Calculated properties

Compound	Space group	Theory	Remark	Result	measured
L10 CuAu	P4/mmm	r²SCAN	-	calculated density 14.89 g/cc; E_hull (compound itself excluded from the hull) -7 meV/atom; atomisation energy per atom 3.71 eV atom⁻¹; Fermi-level density of states 0.28 per eV per atom	CuAu (tetra-auricupride, P4/mmm): density 15.03 g/cm³
tetragonal WSi2(001)/cubic LaSb(100)	-	r²SCAN+rVV10	-	interfacial work of separation 1.86 J m-2; shortest film–substrate distance 3.07 angstrom; ΔΦ (WSi2 relative to LaSb) 0.687 eV	-
Ta(110) on ZrO2(111) (baddeleyite structure)	-	r²SCAN+rVV10	this method failed a lab check: a work of adhesion's change between two substrates	interfacial work of separation 2.38 J m-2; work of adhesion (capped at twice the metal surface energy) 2.38 J m-2; Young's contact angle 99.6 °	-
Pm-3m YPd3(100) on I4/mcm TiSb2(110), fit 2	-	r²SCAN+rVV10	-	interfacial work of separation 3.14 J m-2; shortest film–substrate distance 2.51 angstrom; ΔΦ (YPd3 relative to TiSb2) 0.115 eV	-
Sn(100) in contact with SnO(001)	-	r²SCAN+rVV10	-	separation between the metal and substrate slabs 3.26 angstrom	-
cubic ZnAl2O4(110)/cubic SiGe(110)	-	r²SCAN+rVV10	-	interfacial work of separation 1.65 J m-2; shortest film–substrate distance 1.74 angstrom; interfacial dipole -0.649 eV	-
cubic GaAs(111)B on a hexagonal CdS(0001)A substrate, coincidence cell 2	-	r²SCAN+rVV10 with HSE06 band edges	-	valence band lineup (GaAs measured from CdS) 1.65 eV; conduction band lineup (GaAs measured from CdS) 0.769 eV	-
hexagonal LaCu2(0001)/β-Zr2N2S(0001)	-	r²SCAN+rVV10	this method failed a lab check: work of separation	interfacial work of separation 1.58 J m-2	-
fcc Cu(110)/monoclinic ScNbO4(010), coincidence cell 4	-	r²SCAN+rVV10	this method failed a lab check: work of separation	interfacial work of separation 1.02 J m-2	-
tetragonal KrF2(101) on a tetragonal Zr3GeO8(001) substrate	-	r²SCAN+rVV10 with HSE06 band edges	-	valence band lineup (KrF2 measured from Zr3GeO8) -1.07 eV; conduction band lineup (KrF2 measured from Zr3GeO8) -2.14 eV	-
interface between Al3Zn and HfO2	-	r²SCAN with HSE06 band edges	a learned potential made the glass; doubtful	Schottky barrier height for holes 4.37 eV	-
HfNI/MoSeTe bilayer	-	r²SCAN+rVV10 with HSE06 band edges	this method failed a lab check: barrier for holes	valence band lineup (MoSeTe measured from HfNI) 0.272 eV	-
BiGaO3/KTaO3, (001) orientation, at the in-plane lattice constant of KTaO3	-	a dielectric-dependent hybrid with spin–orbit coupling	this method failed a lab check: barrier for electrons	conduction band lineup (KTaO3 measured from BiGaO3) -0.169 eV	-
Cr(110) on Ga2O3(100) (β-gallia structure)	-	r²SCAN+rVV10	-	separation between the metal and substrate slabs 1.95 angstrom	-
D0a Cu3Al(100)/cubic V3Sb(110)	-	r²SCAN+rVV10	-	interfacial work of separation 4.23 J m-2; shortest film–substrate distance 2.50 angstrom; ΔΦ (Cu3Al relative to V3Sb) 1.10 eV	-
face-centered cubic Au(110)/cubic CdS(110)	-	r²SCAN+rVV10	-	shortest film–substrate distance 2.39 angstrom; interfacial dipole -0.154 eV	-
face-centered cubic Al(111)/A-Nd2O3(0001)	-	r²SCAN+rVV10	-	shortest film–substrate distance 1.83 angstrom; interfacial dipole 1.06 eV	-
tetragonal TaAs(101)/tetragonal BaTe2(101), coincidence cell 4	-	r²SCAN+rVV10	-	shortest film–substrate distance 2.74 angstrom; interfacial dipole 0.430 eV	-
Pmn21 WTe2(001) on P4/nmm PrOBr(001)	-	r²SCAN+rVV10 with HSE06 band edges	this method failed a lab check: a barrier's change between two metals on one substrate; 4f levels left out	Schottky barrier height for electrons 2.17 eV; Schottky barrier height for holes 3.20 eV	-
hexagonal La(0001)/hexagonal AlB2(0001)	-	r²SCAN+rVV10	-	interfacial work of separation 3.67 J m-2; shortest film–substrate distance 2.57 angstrom; ΔΦ (La relative to AlB2) -2.68 eV	-
monoclinic La2SiO5(10-1)/monoclinic Lu2SiO5(11-1)	-	r²SCAN+rVV10	-	interfacial work of separation 1.61 J m-2; shortest film–substrate distance 2.21 angstrom; interfacial dipole -0.222 eV	-
PtTeS on MoSTe	-	HSE06 with r²SCAN's spin-orbit shift	unreliable, as it has next to no gap	calculated energy gap of MoSTe 1.49 eV; calculated energy gap of PtTeS 1.23 eV	-
TaN(11-20) (P-6m2)/rhombohedral NiTiO3(0001)	-	r²SCAN+rVV10	-	shortest film–substrate distance 2.05 angstrom	-
orthorhombic BaZnF4(010)/cubic KZnF3(110)	-	r²SCAN+rVV10	-	interfacial work of separation 0.653 J m-2; shortest film–substrate distance 2.60 angstrom; interfacial dipole -0.115 eV	-